Calculated properties

DFT (PBEsol) predicts that Mg substituting for Li in RbLi2H3 (P-3m1) (12.5% Mg) (remark: doubtful) has a total spin moment per cell of 0.210 μB and a maximum site-projected spin moment of 0.011 μB. Experiment gives PtSi (Pnma) a work function of 5.4 eV (300 K). revPBE gives the orthorhombic PtSi (100) surface (11.1 Å film) an electron work function of 5.0 eV.